First-principles data

| Formula | Symmetry | System | Theory | Result |
|---|---|---|---|---|
| V4Cr5 | I4/mmm | - | hybrid DFT (HSE06) | density of states within about 0.2 eV of the Fermi level 0.585 states/eV per atom |
| SnAu | P4/mmm | - | DFT (PBEsol) | density of states within about 0.2 eV of the Fermi level 0.430 states/eV per atom; mean Fermi velocity 12.03 10⁵ m/s |
| NbZr4C4 | - | (001) surface slab, around 9 Å in thickness, indices relative to the ordered structure's axes | vdW-DF3-opt1 | density of states within about 0.2 eV of the Fermi level 0.426 states/eV per atom |
| Co | - | (0001) surface slab, thickness ≈ 15 Å, Ni substituted for the outermost Co | hybrid DFT (HSE06) | density of states within about 0.2 eV of the Fermi level 0.215 states/eV per atom; spin polarisation near the Fermi level -10.17 %; largest spin moment on one atom 2.122 μB |
| GaZnBa | P6_3/mmc | - | TM | density of states within about 0.2 eV of the Fermi level 0.854 states/eV per atom |
| InZn2Ba4(0001) surface | R-3m | 9.3 Å thick | r2SCAN+SOC | density of states within about 0.2 eV of the Fermi level 0.860 states/eV per atom |
| SrNi2Ge2 | I4/mmm | (101) surface, 15.3 Å film | HISS | density of states within about 0.2 eV of the Fermi level 0.367 states/eV per atom |
| ScHCl | R-3m | sheet, 3 layers | N12 | density of states within about 0.2 eV of the Fermi level 0.222 states/eV per atom |